Simulation summary

Task: estimate the r2SCAN+rVV10 result for the band of the Al-C stretch of CH3 bonded to Al (one mode per cell) at the reacting site before the step AlMe2* → AlMe* + Me* (earlier: AlMe3 monomer dissociates at its bond to Me) on amorphous InGaZnO$_4$ with no adsorbates (cell area 1.2 nm²) (remark: not checked against measurements; one small patch, and a learned potential made the glass).
Answer: IR intensity per cell from the dynamic dipole normal to the surface 3.8 km/mol

Task: estimate the DFT (PBEsol) result for Ruddlesden-Popper-type Ca$_4$Zr$_3$O$_{10}$ (coherent (001) film at -2% biaxial strain, one P21/c domain, ideal R-P cell axes chosen so that a ≤ b, 0 K, strain held constant) (remark: not checked against measurements; the Ruddlesden-Popper cell can't hold tilts that may lower it).
Answer: out-of-plane dielectric constant between fields of ±1 MV/cm 38.8, change in out-of-plane polarization from 0 to 1 MV/cm 3.35 μC/cm² and electrostatic energy density stored at 1 MV/cm along the film normal 1.66 J/cm³

Task: estimate the binary-encounter-Bethe (BEB) theory on G0W0 levels//ωB97X-D3(BJ) result for gaseous Ti(OiPr) (name: isopropoxotitanium) (remark: not checked against measurements; a ground state's spin is unsure).
Answer: total ionisation cross section σ$_{ion}$ for 50 eV electrons 15.4 Å², total ionisation cross section σ$_{ion}$ for 70 eV electrons 16.1 Å², total ionisation cross section σ$_{ion}$ for 100 eV electrons 15.6 Å², total ionisation cross section σ$_{ion}$ for 200 eV electrons 12.5 Å², total ionisation cross section σ$_{ion}$ for 500 eV electrons 7.39 Å² and total ionisation cross section σ$_{ion}$ for 1000 eV electrons 4.50 Å²

Task: estimate the rev-vdW-DF2 result for atomic S on the Si/Ti-terminated C54-TiSi2(131) surface (axes a < b < c, 1.4 S atoms/nm², most stable site).
Answer: maximum host-atom displacement 0.17 Å and elastic energy of the host crystal 0.16 eV

Task: estimate the r2SCAN meta-GGA result for (100) cleavage through a layer of substitutional Y on Mo sites in molybdenum in Im$\bar{3}$m, cubic (yttrium sheet concentration 2.52/nm², equivalent to 1 in every 4 primitive planar cells, neutral supercell, split at an interlayer distance of 1.58 Å) (remark: r2SCAN probably overstates the clean faces' magnetism).
Answer: rigid separation energy in the large-separation limit 6.483 J m-2

Q: What does PBEsol + non-self-consistent spin-orbit coupling on rescaled r2SCAN geometries give for an unsupported Ø 0.82 nm nanowire with [001] axial orientation, made of hafnium disilicide in Cmcm, orthorhombic (12-atom Hf$_4$Si$_8$ repeat unit, axial transport at 300 K) (remark: not checked against measurements; functionals differ widely on its moments)?
A: The ballistic conductance G$_b$ with E$_F$ shifted by -0.2 eV is 2.49 G₀, the ballistic conductance G$_b$ with E$_F$ shifted by -0.1 eV is 2.90 G₀, the ballistic conductance G$_b$ with E$_F$ shifted by +0.1 eV is 3.53 G₀ and the ballistic conductance G$_b$ with E$_F$ shifted by +0.2 eV is 4.32 G₀.

Q: What does optB88-vdW//rev-vdW-DF2 give for CF$_2$O* on Rh(100) (remark: the same calculation in rev-vdW-DF2 missed its lab check; some starts fell apart, so it may be short-lived)?
A: The binding energy to the surface (negative if bound) is -0.80 eV and the ΔE$_{form}$ (ref. H$_2$O(g), CH$_4$(g), HF(g), H$_2$(g)) is 1.88 eV.

Q: What does r2SCAN+rVV10 give for the reaction Hf* + 4 F* + CH3OH(g) → Hf vacancy + HfF3(OCH3)(g) + HF(g) at a top Hf atom (originally bonded to 6 F) on HfF$_4$($\bar{1}$11) surface (1.78 nm² surface cell) (remark: this method missed its lab check on which materials etch)?
A: The overall reaction energy per atom removed is 3.32 eV.

Q: What does ωB97X-D3(BJ) give for the TS of the oxidative addition Ru(PF$_3$)$_4$(g) + HCl(g) → RuHCl(PF$_3$)$_4$(g) (S = 0 pathway)?
A: The r(Cl–H) for the bond being broken is 1.41 Å, the Mayer bond order of the breaking Cl–H bond is 0.64, the Ru···Cl separation in the nascent bond is 2.61 Å, the Mayer bond order (MBO) of the Ru–Cl bond being formed is 0.48, the Ru···H separation in the nascent bond is 1.90 Å and the Mayer bond order (MBO) of the Ru–H bond being formed is 0.28.

Task: estimate the r2SCAN meta-GGA result for amorphous Ta$_{50}$N$_{32}$O$_{18}$ with one Ta atom replaced by Hf (averaged over the different sites) (remark: not checked against measurements; a learned potential made the glass; sites were chosen for an easy hop of the host's atom).
Answer: impurity–vacancy binding energy with a neighboring V_Ta (positive values mean attraction) 0.26 eV, migration energy for exchange with a neighbouring Ta vacancy 0.94 eV and Q − Q$_{self}$ for the vacancy hop, with Ta as the self-diffusing atom (barrier difference less binding) -0.87 eV

Q: What does HSE06 + one-dimensional multiphonon theory give for interstitial H in zinc-blende GaP in F-43m (net spin 1 μB at charge 0 and 0 μB at charge -1, in a metastable form at charge 0) (remark: one charge is never the lowest (negative U); from an extrapolated curve; such values missed their lab check badly, and real capture can be far faster)?
A: The hole capture cross-section σ$_p$ at 300 K via direct multiphonon emission, defect charge q = -1 before capture is 1.1e-14 cm², the hole capture cross-section σ$_p$ at 150 K via direct multiphonon emission, defect charge q = -1 before capture is 1.1e-14 cm², the hole capture cross-section σ$_p$ at 450 K via direct multiphonon emission, defect charge q = -1 before capture is 1.1e-14 cm², the hole capture coefficient C$_p$ at 300 K by direct multiphonon capture, initial charge state -1 is 1.6e-07 cm³/s and the activation energy of the hole capture cross section near 300 K for charge state -1 is 0.00 eV.

Q: What does one-shot HSE06 on r2SCAN+rVV10 orbitals and geometries give for a freestanding Hf$_{0.5}$Zr$_{0.5}$O$_2$ membrane with (111) faces and 6 cation layers, derived from the polar oIII polymorph (Pca2_1) (polar axis c, Hf and Zr in alternate planes, with 1 × (OH⁻ added on the positive face and H⁺ added on the negative face), doped with 2 Y for Hf and 1 O vacancy per 45 Å² cell, dopants in the middle layers) (remark: not checked against measurements; the doped film is only metastable; sensitive to the arrangement of H; the k-mesh can miss a band edge)?
A: The IP of the P+ surface is 7.35 eV, the VBM depth below the vacuum level of the negative polar face is 6.63 eV, the electron affinity of the positive polar surface is 2.41 eV, the electron affinity (EA) on the face with negative polarisation charge is 1.69 eV and the calculated bandgap (counting any surface states) is 4.94 eV.

Q: What does PBE0-D3(BJ) on r2SCAN+rVV10 geometries give for the reaction Hf-O + H2S → Hf-SH + H-O of one molecule with one Hf-O bond in HfO$_2$ with an amorphous structure (one typical bond, r = 2.01 Å, θ(Hf–O–Hf) = 104°/137° to it, nearest neighbors of attacked Hf: 5 O, of leaving O: 3 Hf) (remark: a learned potential made the glass; the attacked bond doesn't fully break)?
A: The calculated gamma-point energy gap of the simulation cell at the TS geometry is 5.69 eV and the calculated Γ–Γ gap of the periodic cell in the product configuration is 6.10 eV.

Q: What does harmonic transition-state theory on r2SCAN+rVV10//rev-vdW-DF2 give for Si$_2$Cl$_6$* → 2 SiCl$_3$* over Cl-covered, Si-terminated NbSi$_2$(10$\bar{1}$2) at an Cl density of 7.8 nm⁻² (surface cell area 1.53 nm²) (remark: the same calculation in rev-vdW-DF2 missed its lab check on clean surfaces' barriers; the surface itself rearranges; counts from the reactant's rearranged layer; the top may be too high, as its layer is in a higher form than the reactant's; only an estimate, as no saddle converged; may be too fast, as any rise to the separated fragments isn't counted)?
A: The log10(reaction probability per collision from the gas) at 300 °C, site blocking by the layer ignored is -43.3.

Task: estimate the r2SCAN meta-GGA result for a Ga atom (with a share of the trapped electrons; neighbours O at 1.85, 1.87 and 1.89 Å; nearest metal Ga at 2.39 Å; 3.36 Å from the defect) at interstitial H (charge -1; as a hydroxyl; nearest metals Ga at 2.3 Å, Ga at 2.5 Å, Ga at 2.6 Å, Zn at 2.7 Å and Ga at 2.9 Å) in amorphous Ga-Zn-O with Ga:Zn = 5:1 (remark: a learned potential made the glass; metals trap two of the electrons).
Answer: change in atomic-sphere s occupancy Δn$_s$ (same atom, with the defect minus without) 0.08

Task: estimate the HSE06 hybrid DFT result for As on O's site in monoclinic ZrO2 in P21/c (on the O site with 4 Zr neighbours at a mean 2.21 Å, net spin 0 μB at charge +5 and 1 μB at charge +4, in a metastable form at charge +5) (remark: it has rearranged away from the named sites; one charge is never the lowest (negative U); an unsure charge correction; the host also self-traps holes; such energies were too low in their lab check).
Answer: vertical photoluminescence energy for hole capture at charge +4 0.17 eV and vertical hole photoionization energy of the defect in charge state +5 4.46 eV

Task: estimate the BEEF-vdW on rev-vdW-DF2 geometries result for an ordered monolayer of the alkyne C6H10 (R-C≡CH → RCC* + ½ H2, R = butyl) on unmodified iridium (111) (5.24 × 10¹⁴ molecules/cm², 1 per cell) (remark: not checked against measurements).
Answer: work function Φ of the uncoated substrate 5.72 eV

Task: estimate the r2SCAN+rVV10 result for the band of the Ga-Cl stretch of Cl bonded to Ga (3 modes per cell) on GaN(0001), with three Cl for every four top Ga atoms (cell area 1.0 nm²) (remark: the slab has an unscreened polarization field; less sure, as it couples to atoms that were held).
Answer: ω$_{harm}$ (lowest mode of the band) 390 cm-1, harmonic vibrational frequency of the band's highest mode 412 cm-1, harmonic vibrational wavenumber for light polarised along the surface normal 412 cm-1 and IR frequency in the harmonic approximation, with the E-field along the surface 390 cm-1

Q: What does r2SCAN+rVV10 give for the reaction Hf-O + HBr → Hf-Br + H-O of one molecule with one Hf-O bond in HfSiO$_4$ with an amorphous structure (for a single site chosen for its low-energy transition state, bond length 1.99 Å, the Hf under attack bound to 5 O and the departing O to 1 Si and 1 Hf at 109° to that bond) (remark: this method missed its lab check on reaction energies; a learned potential made the glass; other bonds change too; the search is unsure in glasses with a metal; the attacked bond doesn't fully break)?
A: The G(products) − G(reactants) at 25 °C with each gas at 1 bar is -0.21 eV, the G(products) − G(reactants) at 400 °C with each gas at 1 bar is 0.37 eV and the G(products) − G(reactants) at 900 °C with each gas at 1 bar is 1.12 eV.

Q: What does PBEsol ΔSCF on HSE06 geometries give for an N atom (bonded to 3 Si at 1.69 to 1.94 Å; 4.3 Å from the defect's centre; 1.8 Å into the amorphous Si4O5N2 from the interface) at a Si dangling bond (backed by three Si, a model of the Pb1 centre) with added O (charge -1; 0.2 Å into the Si from the interface) in a stack of Si$_4$O$_5$N$_2$-on-silicon system with (001) substrate orientation (remark: atoms' shifts narrowly missed their lab check; one small model of the interface)?
A: The N 1s binding energy shift with respect to the same atom without the defect is -1.20 eV, the N 1s chemical shift due to initial-state effects, relative to the same atom in the defect-free system is -0.93 eV and the final-state (screening) contribution to the N 1s binding energy shift relative to the same atom in the defect-free structure is -0.27 eV.

Q: What does RPBE//r2SCAN+rVV10 give for the etch step (*Cl)(*SH)2ZnCl → the surface without it + ZnCl2(g) (ZnCl2 leaving; once the site has reacted with 2 HCl) on bare zinc-blende ZnS(110) (1.22 nm² surface cell) (remark: not checked against measurements)?
A: The ΔE$_{rxn}$ including desorption of the products is 0.19 eV.

Q: What does ωB97M-V/SMD//B3LYP-D4 give for the second transition state in the aqueous cleavage of the Si-H bond of SiF3-H by HF with H3O⁺ (3 further explicit waters, etchant at 1 mol/L, its parts already together, associative path; at this point: Si-H breaks and H transfer)?
A: The Wiberg bond index of the Si–H bond to the leaving group is 0.37, the IAO partial charge of the central Si is 1.94 e and the partial charge on the leaving hydrogen from intrinsic atomic orbital analysis is -0.22 e.

Task: estimate the RPBE result for S diffusion along the coincidence interface of Cu(111) with bcc Ta(110) (matched at 14:10 surface cells, rotated by 10.2°, Ta strained by 3.1% and -2.7%) (remark: the same calculation in r2SCAN missed its lab check; an idealized interface).
Answer: ΔE for moving the solute from its most stable bulk Cu site to the segregation site (negative = downhill) -1.82 eV

Task: estimate the rev-vdW-DF2 result for the reaction SiH3N(CH3)2* → SiH2N(CH3)2* + H* on Ni-terminated δ-Ni2Si(100) (axes b < a < c) precovered with 13.4 Si per nm² (1.05 nm² cell) (remark: the surface itself rearranges).
Answer: breaking Si-H bond distance at the TS 1.65 Å, magnitude of the imaginary vibrational wavenumber at the saddle point, slab kept rigid 357 cm-1, Q$_{ads}$^TS (Bader, net) -0.33 e and ZPE difference between transition state and initial state -0.09 eV

Q: What does r2SCAN meta-GGA give for the Fe interstitial (Fe$_{i}$) in α-aluminium oxide (lowest-energy configuration for each charge state) (remark: the supercell may bias an open shell's anisotropy; not checked against measurements)?
A: The lowest eigenvalue of the elastic dipole tensor in charge state +1, with the Fermi level at the VBM (positive for lattice expansion) is 13.9 eV, the elastic dipole tensor, middle principal component, q = +1, E$_F$ at VBM, positive if the defect expands the lattice is 13.9 eV and the largest principal value of the elastic dipole tensor in charge state +1 with the Fermi level at the VBM (positive for lattice expansion) is 28.4 eV.

Task: estimate the r2SCAN ΔSCF result for a Ga atom (with a share of the trapped electrons; neighbours O at 1.84, 1.90 and 1.93 Å; nearest metal Ga at 2.62 Å; 1.62 Å from the defect) at an O vacancy with one H 2.3 Å away (charge -1; as H on metal; the missing O was bonded to 1 In and 3 Ga; the metals nearest to the vacant site are Ga at 1.6 Å, Ga at 1.7 Å, Ga at 2.3 Å, In at 2.7 Å and Ga at 3.3 Å) in amorphous In-Ga-O with In:Ga = 1:2 (remark: not checked against measurements; a learned potential made the glass; metals trap two of the electrons, and in HSE06 such forms are almost never as stable as charge +1; without the cell's charged background, about 0.2 eV higher per unit of positive charge).
Answer: Ga 2p BE shift vs. mean Ga BE of the defect-free film -0.60 eV

Q: What does r2SCAN meta-GGA give for the Br interstitial (Br$_{i}$) in trinickel aluminide in Pm$\bar{3}$m, cubic (in 1 bar HBr + 1 bar H$_2$, provided no compound precipitates) (remark: not checked against measurements; run without spin, though r2SCAN would give the crystal moments; the small cell strains the interstitial, raising its energy)?
A: The log10 of the bromine solubility (atoms per host atom) at 100 °C is -91.5, the log10 of the bromine solubility (atoms per host atom) at 400 °C is -53.2 and the log10 of the bromine solubility (atoms per host atom) at 800 °C is -35.3.

Q: What does r2SCAN on r2SCAN+rVV10 geometries give for a C atom (in C6H13O3V; bonded to O and 2 C) of the adsorbed product of the step O-VO(OiPr)2* + H → O-VO(OiPr)(OCMe2)* + H2 (earlier: VO(OiPr)3 binds at O-H and loses OiPr as iPrOH) on OH-terminated α-cristobalite SiO$_2$(101) bearing 4.9 single Si–OH groups per square nanometer (adsorption density 0.61 nm⁻²) (remark: the product may have lower forms; less sure, as electrons probably drifted into a level that the hole pulls down)?
A: The atoms-in-molecules (AIM) charge on C with the core vacancy present and its charge counted is -0.17 e, the C local magnetic moment (spin part, with core hole) is 0.39 Bohr magnetons and the core-hole-induced increase in the adsorbate's Bader electron count (overestimates CT) is 0.25.

Q: What does optB88-vdW//rev-vdW-DF2 give for the reaction CH2OH* → CHOH* + H* on Al/Cu-terminated η2-CuAl(001) (axes b < c < a) (remark: the same calculation in rev-vdW-DF2 missed its lab check)?
A: The E$_{TS}$ − E$_{IS}$, with the adsorbed reactant as initial state is 1.72 eV.

Task: estimate the transition-state theory on RPBE with PBEsol's prefactor result for an isolated In atom adsorbed at the B-type ledge of Ru(0001) (triangular microfacet geometry) (remark: the same calculation in r2SCAN+rVV10 missed its lab check on barriers; only a scale, as the barrier is under 3 kT).
Answer: terrace diffusion hop rate per path at 25 °C 1.6e+11 s⁻¹, terrace diffusion hop rate per path at 100 °C 2.5e+11 s⁻¹, terrace diffusion hop rate per path at 250 °C 3.9e+11 s⁻¹ and terrace diffusion hop rate per path at 400 °C 5.1e+11 s⁻¹

Task: estimate the r2SCAN meta-GGA result for an O atom (bonded to 2 In and 2 Zn; 2.43 Å from the defect) at interstitial H (charge +1; as a hydroxyl; nearest metals Zn at 2.4 Å, Ga at 2.4 Å, In at 2.4 Å, In at 2.5 Å and Zn at 2.6 Å) in amorphous phase of In-Ga-Zn-O with 5:1:3 cation stoichiometry (remark: such values missed their lab check; a learned potential made the glass).
Answer: nuclear quadrupole coupling constant C_Q of ¹⁷O 5.22 MHz and EFG asymmetry parameter η 0.09

Q: What does PBE0-D3(BJ)//ωB97X-D3(BJ) give for the gas-phase ligand exchange Ti(CH3)I3 + Al(CH3)3 → Ti(CH3)2I2 + Al(CH3)2I (remark: not checked against measurements)?
A: The ΔH$_{rxn}$ at 298 K is 6.6 kJ mol⁻¹.